DFT results

## otherwise H-saturated Si(110) surface, band of the Si-H stretch of SiH bonded to three Si (mixed with the As-H stretch of AsH2 bonded to Si; 3 modes per cell) at the reacting site after the step AsH3(g) → AsH2* + H* (at two bonded surface atoms (bare Si and bare Si)), 1.3 nm² cell
DFT-PBEsol results
remark: not checked against measurements; the product may have lower forms
per-cell infrared absorption intensity for light polarized normal to the surface: 15 km/mol

## hydroxylated (101) face of α-cristobalite SiO₂ with 4.9 OH nm⁻² present as single silanols, band of the bend of OH bonded to Hf and Si (one mode per cell) at the reacting site after the step Ga-O-H* + HfCl4 → Ga-O-HfCl3* + HCl (earlier: GaMe3 binds at O-H and loses Me as CH4, then H2O replaces the grafted group's Me with OH, releasing CH4 (twice)), 1.6 nm² cell
DFT-PBEsol results
remark: not checked against measurements; another conformer than in r2SCAN+rVV10; the product may have lower forms; rough, from few k-points
IR band intensity per simulation cell (sum over both field directions parallel to the surface): 210 km/mol